Simulation summary

formula; space group; system; method; remark; result
Al3 As1 Sb2; P3m1, no. 156; -; PET-OMAD-S (machine-learned potential); -; "lowest zone-center optical phonon frequency (negative if imaginary) 45.12 cm⁻¹; directionally averaged lattice thermal conductivity κ_L at 300 K 27.45 W m⁻¹ K⁻¹; κ_L perpendicular to c at 300 K 29.13 W m⁻¹ K⁻¹; c-axis lattice thermal conductivity at 300 K 24.09 W m⁻¹ K⁻¹; directionally averaged lattice thermal conductivity at 300 K without isotope scattering 27.85 W m⁻¹ K⁻¹"
Al2 P1 Sb1; R3m, no. 160; -; r²SCAN; -; "lowest zone-center optical phonon frequency (negative if imaginary) 80.15 cm⁻¹; directionally averaged lattice thermal conductivity κ_L at 300 K 38.05 W m⁻¹ K⁻¹; κ_L perpendicular to c at 300 K 42.03 W m⁻¹ K⁻¹; c-axis lattice thermal conductivity at 300 K 30.11 W m⁻¹ K⁻¹; directionally averaged lattice thermal conductivity at 300 K without isotope scattering 39.02 W m⁻¹ K⁻¹"
Ga2 S2 Te1; I41md, no. 109; -; r²SCAN; -; "lowest zone-center optical phonon frequency (negative if imaginary) 52.93 cm⁻¹; directionally averaged lattice thermal conductivity κ_L at 300 K 4.550 W m⁻¹ K⁻¹; κ_L perpendicular to c at 300 K 4.513 W m⁻¹ K⁻¹; directionally averaged lattice thermal conductivity at 300 K without isotope scattering 4.630 W m⁻¹ K⁻¹"
CdRhNiSn; F-43m; -; r²SCAN; -; lowest zone-center optical phonon frequency (negative if imaginary) 111.5 cm⁻¹
Pb2 Sn1 Te4 Zn1; P2/m, no. 10; -; GGA-PBEsol; -; lowest zone-center optical phonon frequency (negative if imaginary) -27.16 cm⁻¹
Ag1 Au4 Sn3; Pmm2, no. 25; uniaxial strain ε = -1% along [001]; r²SCAN; -; lowest zone-center optical phonon frequency (negative if imaginary) 27.80 cm⁻¹
MgLaNi2Zn2; P-3m1; -; HSE; -; lowest zone-center optical phonon frequency (negative if imaginary) 70.36 cm⁻¹
Ba2 Nb1 O4; I4/mmm, no. 139; -; r²SCAN; -; lowest zone-center optical phonon frequency (negative if imaginary) 91.74 cm⁻¹
Ag1 Au2 Sn1; Pm, no. 6; -; MACE-MPA-0 (machine-learned potential); doubtful; lowest zone-center optical phonon frequency (negative if imaginary) 29.21 cm⁻¹
YErC4; Cmmm; on the lattice of LaYC4; PET-OMat-S (machine-learned potential); -; lowest zone-center optical phonon frequency (negative if imaginary) 51.67 cm⁻¹
HgZn4Te5; R3m; +3% uniaxial strain along [1-100]; r²SCAN; -; lowest zone-center optical phonon frequency (negative if imaginary) 20.70 cm⁻¹
Se2 Te2 Ti1 W1; P3m1, no. 156; lattice parameters set to NbWSe2Te2 values; rVV10; -; lowest zone-center optical phonon frequency (negative if imaginary) 19.51 cm⁻¹
herzenbergite (stannous sulfide); -; uniaxial [010] strain of -2.25%, laterally clamped; DFT-LDA; doubtful: it relaxed to a cell whose proportions differ from the given one's by over 8%; lowest zone-center optical phonon frequency (negative if imaginary) 39.51 cm⁻¹
Be1 Cd2 Se4 Zn1; R3m, no. 160; -; r²SCAN; -; "lowest zone-center optical phonon frequency (negative if imaginary) 27.09 cm⁻¹; average ε_∞ 6.300; directionally averaged long-wavelength refractive index 2.510"
Al2 As1 In2 P3; R3m, no. 160; uniaxial strain ε = +2% along [0001]; r²SCAN; -; lowest zone-center optical phonon frequency (negative if imaginary) 45.15 cm⁻¹
Co2 Ni1 Zr2; Immm, no. 71; -; r²SCAN; -; lowest zone-center optical phonon frequency (negative if imaginary) 108.8 cm⁻¹